First-principles data

cubic CrTe2 (chromium ditelluride) (space group Pa-3) (non-spin-polarized) was studied in revPBE (remark: doubtful), where its density of electronic states g(E) within roughly 0.4 eV on either side of the Fermi level equals 1.738 states/eV per atom.
rhombohedral Ba3IrMn2O9 (space group R3m) was studied in SCAN (remark: doubtful), where its density of electronic states g(E) within roughly 0.4 eV on either side of the Fermi level equals 0.278 states/eV per atom and its near-EF spin polarization equals -59.48 %.
Within PBEsol, monoclinic RhCu3Al8 (space group C2) is found to have a density of electronic states g(E) within roughly 0.4 eV on either side of the Fermi level of 0.362 states/eV per atom.
NbSiC2 (space group P63mc) (P3m1 order with 50% unlike pairs) was studied in PBE, where its density of electronic states g(E) within roughly 0.4 eV on either side of the Fermi level equals 0.407 states/eV per atom.
orthorhombic HfNb2VO8 (space group Cmmm) was studied in PBEsol (remark: doubtful: the average over energy may be far from the value at the Fermi level itself, and can even change the other way), where its density of electronic states g(E) within roughly 0.4 eV on either side of the Fermi level equals 0.404 states/eV per atom.
TiNbAlC (space group P-3m1) (-4.5% uniaxial strain along [0001], other dimensions held) was studied in r2SCAN, where its density of electronic states g(E) within roughly 0.4 eV on either side of the Fermi level equals 0.332 states/eV per atom, its energy relative to the unstrained structure equals 29.08 meV/atom and its uniaxial stress σ (positive in tension) equals -14.95 GPa.
tetragonal HfNb2N3 (space group P4/mmm) (external pressure of 6 GPa) was studied in AM05, where its density of electronic states g(E) within roughly 0.4 eV on either side of the Fermi level equals 0.425 states/eV per atom.
Within PBEsol, VSiC2 (space group Pm) is found to have a density of electronic states g(E) within roughly 0.4 eV on either side of the Fermi level of 0.523 states/eV per atom, a near-EF spin polarization of 9.01 % and a largest single-site spin moment (m_max) of 0.373 μ_B.
Within PBE+D3(BJ), WMo2ReS8 (space group P-6m2) is found to have a density of electronic states g(E) within roughly 0.4 eV on either side of the Fermi level of 0.254 states/eV per atom.
Within PW91, NbAl5 (space group R-3c) (remark: doubtful: the average over energy may be far from the value at the Fermi level itself, and can even change the other way) is found to have a density of electronic states g(E) within roughly 0.4 eV on either side of the Fermi level of 0.295 states/eV per atom.
Within LAK, orthorhombic WSb2 (space group Fdd2) (fixed CrSb2 cell) is found to have a density of electronic states g(E) within roughly 0.4 eV on either side of the Fermi level of 0.541 states/eV per atom.
Within WC, rhombohedral MoCoAl10 (space group R-3) (ε_biax = +1.6% in the (0001) plane) is found to have a density of electronic states g(E) within roughly 0.4 eV on either side of the Fermi level of 0.471 states/eV per atom.
cubic nickel rhodite was studied in r2SCAN (remark: not the ground state), where its density of electronic states g(E) within roughly 0.4 eV on either side of the Fermi level equals 0.584 states/eV per atom and its largest single-site spin moment (m_max) equals 1.483 μ_B.
orthorhombic ZrVP (space group Pnma) was studied in PBE, where its density of electronic states g(E) within roughly 0.4 eV on either side of the Fermi level equals 0.512 states/eV per atom.
Within PBEsol, KEuHfNbO6 (space group P4/nmm) is found to have a density of electronic states g(E) within roughly 0.4 eV on either side of the Fermi level of 0.336 states/eV per atom, a near-EF spin polarization of 74.04 %, a largest single-site spin moment (m_max) of 6.675 μ_B and an energy relative to the F-43m ordering of 12.32 meV/atom.
Sr2Fe2O5 (space group Ima2) (spins ferromagnetic) was studied in r2SCAN, where its density of electronic states g(E) within roughly 0.4 eV on either side of the Fermi level equals 0.223 states/eV per atom, its near-EF spin polarization equals -50.45 % and its largest single-site spin moment (m_max) equals 3.976 μ_B. As measured, Sr2Fe2O5 (Pnma) has an ordered moment of 4.5 μB (for Fe, 77 K).